a-InGaZnO4, reaction Zn-O + HF → Zn-F + H-O of one molecule with one Zn-O bond, mean over 3 typical bonds by r2SCAN on r2SCAN+rVV10 geometries (remark: the same calculation in r2SCAN+rVV10 missed its lab check on reaction energies; a learned potential made the glass; the search is unsure in glasses with a metal; many such bonds gave no path; at some sites the attacked bond doesn't fully break; at some sites it includes a lasting rearrangement of the glass) => reaction energy (from the free gas and the empty glass, negative if favourable) -0.01 eV
step in which adsorbed W(CO)6 and adsorbed O react to give adsorbed W(CO)5 and adsorbed CO2 on W(110) by optB88-vdW//rev-vdW-DF2 (remark: this method puts whole depositions too far uphill) => reaction energy (each species adsorbed separately) -3.72 eV
the reaction Ti(NH3)Cl2* → Ti(NH2)Cl2* + H* on N/Ti-terminated TiN(100) by RPBE//rev-vdW-DF2 (remark: this method puts whole depositions too far uphill) => reaction energy (each species adsorbed separately) -0.16 eV
H/Si0.5Ge0.5(100)-(2×1) (two H per dimer, one on each atom), reaction Ge-H* + aniline → Ge-NHPh* + H2, 1.22 nm² cell by r2SCAN+rVV10 (remark: not checked against measurements; one random arrangement of the alloy) => reaction energy (from the separated reactants to the separated products) -0.04 eV
clean (0001) surface of ruthenium, etch step Cl2(g) → 2 Cl (each on 3 Ru) (Cl2 breaking its Cl-Cl bond), 1.01 nm² cell by RPBE//r2SCAN+rVV10 (remark: not checked against measurements) => reaction energy (from the separated reactants to the product) -4.09 eV
amorphous SiO2 with 4.1 OH/nm², reaction O-[C3H9Si]* + Ru(EtCp)2 → O-Ru(EtCp)* + [C3H9Si]EtCp (Ru(EtCp)2 = bis(ethylcyclopentadienyl)ruthenium) at a full inhibitor layer of (dimethylamino)trimethylsilane (bound by SiMe3(NMe2) + H* → SiC3H9* + C2H7N; 2.8 per nm²), less one molecule per cell,, 1.45 nm² cell by optB88-vdW//r2SCAN+rVV10 (remark: not checked against measurements; one patch of a glass that a learned potential made; the separated products may be too high; the slab has a lower form) => reaction energy (from the separated reactants to the separated products) 3.58 eV
reaction RuCl* → Ru* + Cl* on Al-terminated RuAl(100) precovered with 5.6 CH3 per nm², 1.07 nm² cell by r2SCAN+rVV10//rev-vdW-DF2 (remark: this method puts whole depositions too far uphill) => reaction energy (each species adsorbed separately) -0.18 eV
F/Si(100)-(2×1) with F-Si-Si-F dimers, etch step (*Si)2(*SiF)SiF + HF(g) → (*Si)(*SiF)SiF2 + *SiH (HF breaking the Si-Si back bond; doped with P; P in place of a subsurface Si, two bonds from the site), 1.18 nm² cell by HSE06-D3(BJ)//r2SCAN+rVV10 (remark: not checked against measurements; a state is metallic, and so sensitive to the k-mesh; for very heavy doping, and the dopant's effect is uncertain by about 0.1 eV; its electronic state is in doubt) => reaction energy (from the separated reactants to the product) -0.39 eV
bond-breaking step that turns adsorbed CH3C(C)N into adsorbed CH3CC plus nitrogen adatom on Al/Ni-terminated NiAl(110) by r2SCAN+rVV10//rev-vdW-DF2 (remark: not checked against measurements) => reaction energy (each species adsorbed separately) -0.06 eV
amorphous Si3N4 with 4.3 NH2 and 4.3 NH per nm², carrying the product of Mo(PhEt)2 → Mo(PhEt)* + PhEt, reaction Mo(PhEt)* + H2 → MoH(PhEt·H)*, 1.16 nm² cell by optB88-vdW//r2SCAN+rVV10 (remark: not checked against measurements; its edge-sharing tetrahedra may be unusually reactive; one patch of a glass that a learned potential made; other bonds change too; the path runs on past a lower product; the precursor's own reaction is doubtful; the reference surface relaxed to a lower form; the slab has a lower form) => reaction energy (from the separated reactants to the adsorbed products) 0.53 eV
reaction CH3NH* → CH3* + NH* on Si/Ti-terminated C54-TiSi2(131) (axes a < b < c) by RPBE//rev-vdW-DF2 (remark: not checked against measurements) => reaction energy (each species adsorbed separately) -0.74 eV
Cu2O(100) with 5.6 bridging OH per nm² (a model of copper's native oxide), carrying the product of RuCp2 → C10H9Ru* + H* (by C-H scission, and then H2O leaves to the gas, taking the surface's OH with it), reaction Ru(C5H5)(C5H4)* + H2 → RuH(C5H4)* + CpH, 1.43 nm² cell by HSE06-D3(BJ)//r2SCAN+rVV10 (remark: not checked against measurements; its electronic state is in doubt; the precursor's own reaction is doubtful) => reaction energy (from the separated reactants to the separated products) 2.72 eV, desorption energy of the gaseous product 1.41 eV
bond-breaking step that turns adsorbed CHNH2 into adsorbed CHNH plus hydrogen adatom on Co/Si-terminated CoSi(100) by rev-vdW-DF2 (remark: not checked against measurements) => reaction energy (each species adsorbed separately) 0.25 eV
Mo(CH3)I3* → MoI3* + CH3* on Mo(110) by rev-vdW-DF2 (remark: this method puts whole depositions too far uphill; a bond is so stretched that an adsorbate may be little more than its pieces) => reaction energy (each species adsorbed separately) -0.51 eV
reaction HCl* → Cl* + H* on Si-terminated tetragonal MoSi2(112) precovered with 8.1 Cl per nm², 1.24 nm² cell by rev-vdW-DF2 (remark: not checked against measurements; the surface itself rearranges; the layer rearranges into a lower form than its reference; the layer has a lower arrangement that the search missed; may include a further rebuilding of the surface) => reaction energy (each species adsorbed separately) -0.26 eV
HI* + O* → OH* + I* on the aluminum-terminated (110) surface of Al3Ta by optB88-vdW//rev-vdW-DF2 (remark: not checked against measurements) => reaction energy (each species adsorbed separately) -1.29 eV
dissociation of adsorbed CoCl into adsorbed Co and Cl on Co(0001) by optB88-vdW//rev-vdW-DF2 (remark: this method puts whole depositions too far uphill) => reaction energy (each species adsorbed separately) -0.09 eV
clean AlN(10-10) surface, reaction Mg (adatom) + Al (top layer) → Mg (top layer) + Al (adatom) (an adatom's exchange into the top layer), 1.23 nm² cell by HSE06-D3(BJ)//r2SCAN+rVV10 (remark: not checked against measurements) => reaction energy 0.18 eV
hydrogen transfer from CH2CCHC(CH2)OH* to the Sc/Si-terminated ScSi(010) surface (c < a < b axis convention) to give CH2CCHC(CH2)O* and H* by r2SCAN+rVV10//rev-vdW-DF2 (remark: not checked against measurements) => reaction energy (each species adsorbed separately) -1.16 eV
bond-breaking step that turns adsorbed CH3CH(CH3)NH2 into adsorbed CH3CH(CH3)NH plus hydrogen adatom on Ni/Si-terminated NiSi(111) by RPBE//rev-vdW-DF2 (remark: not checked against measurements) => reaction energy (each species adsorbed separately) -0.33 eV
CH3C(a) → CH2C(a) + H(a) on the Rh(211) facet by RPBE//rev-vdW-DF2 (remark: not checked against measurements) => reaction energy (each species adsorbed separately) 0.29 eV
the reaction CHNH* → HCN* + H* on Ru/Si-terminated CsCl-type RuSi(110) by r2SCAN+rVV10//rev-vdW-DF2 (remark: not checked against measurements) => reaction energy (each species adsorbed separately) 0.58 eV
the reaction Ir(C2H4)2(Cp)* + O* → Ir(cyclo[CCHCHCHCH])(C2H4)2* + OH* on Ir(211) by r2SCAN+rVV10//rev-vdW-DF2 (remark: this method puts whole depositions too far uphill) => reaction energy (each species adsorbed separately) -1.88 eV
amorphous HfO2 with 6.7 OH/nm², reaction [C2H5O]* + HfCl4 → Cl* + [C2H5O]HfCl3 at a full inhibitor layer of ethanol (bound by EtOH + OH* → C2H5O* + H2O; 5.9 per nm²), less one molecule per cell,, 1.19 nm² cell by HSE06-D3(BJ)//r2SCAN+rVV10 (remark: not checked against measurements; in the adsorbed product the ligand only bridges to the surface; one patch of a glass that a learned potential made) => reaction energy (from the separated reactants to the adsorbed products) -1.79 eV
reaction Pt(acac)* + H* → Pt* + Hacac* on Si-terminated PtSi(011) (axes b < a < c), Hacac: acetylacetone (enol), acac: acetylacetonate by r2SCAN+rVV10//rev-vdW-DF2 (remark: this method puts whole depositions too far uphill) => reaction energy (each species adsorbed separately) 1.20 eV
4H-SiC(0001), with one OH on each top Si atom, reaction O-H* + Ru(EtCp)2 → O-Ru(EtCp)* + EtCpH (Ru(EtCp)2 = bis(ethylcyclopentadienyl)ruthenium), 0.98 nm² cell by r2SCAN+rVV10 (remark: not checked against measurements; on the hexagonally stacked one of this polytype's two terraces; the gaseous product is hardly bound there) => reaction energy (from the separated reactants to the adsorbed products) 1.85 eV
reaction cyclo[CH(Si)CHCHCHCH]* → (Cp)* + Si* on Si-terminated IrSi(011) (axes b < a < c) by optB88-vdW//rev-vdW-DF2 (remark: not checked against measurements) => reaction energy (each species adsorbed separately) 0.13 eV
the reaction Al(acac)Cl2* → Al(acac)Cl* + Cl* on Al/Ir-terminated IrAl(110), acac: acetylacetonate by optB88-vdW//rev-vdW-DF2 (remark: this method puts whole depositions too far uphill) => reaction energy (each species adsorbed separately) -0.22 eV
step SiH4* + Br* → SiH3* + HBr* on Mo3Si(110) with Si termination by RPBE//rev-vdW-DF2 (remark: not checked against measurements) => reaction energy (each species adsorbed separately) 1.10 eV
H-containing amorphous SiBCN (8 at.% H, simulated as Si28B24N54C8H10), reaction Si-C + H2 → Si-H + H-C of one molecule with one Si-C bond, at one 1.77 Å bond picked for a low transition state and for a low product, with the attacked Si bonded to 2 N and 1 C, and the leaving C to 1 B and 2 Si at angles of 110° and 117° to the bond by r2SCAN on r2SCAN+rVV10 geometries (remark: the same calculation in r2SCAN+rVV10 missed its lab check on reaction energies; the glass is a bond-switching model; other bonds change too; this glass's gap and easiest reactions may be those of defects; the attacked bond doesn't fully break) => reaction energy (from the free gas and the empty glass, negative if favourable) -1.93 eV
the reaction Mo(N(CH3)2)4* + H* → Mo(N(CH3)2)3* + HN(CH3)2* on Mo/N-terminated β-Mo2N(001) by optB88-vdW//rev-vdW-DF2 (remark: this method puts whole depositions too far uphill) => reaction energy (each species adsorbed separately) -1.51 eV
reaction Sc(CH3NC(CH3)NCH2)(Me-amd)* → Sc(Me-amd)* + CH3NC(CH3)NCH2* on Al/Sc-terminated Al3Sc(111), Me-amd: N,N'-dimethylacetamidinate by r2SCAN+rVV10//rev-vdW-DF2 (remark: this method puts whole depositions too far uphill) => reaction energy (each species adsorbed separately) 0.42 eV